* GeHfSiO6 [P2]: GGA-PBEsol formation energy -2.5 eV per atom
* Y3InAlN5 [Imm2]: LDA (remark: doubtful: it includes the strain energy of another functional's geometry) formation energy -1.6 eV per atom
* Cs4NaLiSb2Cl12 [I4/mmm]: GGA-PBE (remark: doubtful: it includes the strain energy of another functional's geometry) formation energy -1.6 eV per atom
* vacancy-ordered double perovskite Cs2TeCl6 [Fm-3m]: GGA-PBE formation energy -1.4 eV per atom
* BaZnOSe [Pm]: r²SCAN formation energy -1.9 eV per atom
* CdHg4Te5 [R3m]: PET-MAD-S 1.6+D3(BJ) (machine-learned potential) formation energy -0.3 eV per atom
* Bi4Sb4S6Te3Se3 [Pm]: PBE+D3 formation energy -0.3 eV per atom
* TlBiSeTe [R3m]: GGA-PBEsol formation energy -0.3 eV per atom
* δ-TiN: GGA-PBEsol formation energy -2.0 eV per atom; vs measured: formation enthalpy = -80 kcal/mol (298 K)
* KTl2Li3I3Br3 [Cm]: GGA-PBE (remark: doubtful: it includes the strain energy of another functional's geometry) formation energy -1.2 eV per atom
* LiIn2 [P-3m1]: GGA-PBE formation energy -0.2 eV per atom
* α-SnS: LDA (remark: doubtful: it includes the strain energy of another functional's geometry) formation energy -0.5 eV per atom; vs measured: formation enthalpy = -100 kJ/mol (298 K)